| Crystal | Space group | Case | Method | Remark | Electronic DOS in a window of about ±0.2 eV centered on the Fermi energy [states/eV per atom] |
|---|---|---|---|---|---|
| BaBi5 | Immm | (100) surface, 5.1 Å film | hybrid DFT (HSE06) | doubtful | 0.307 |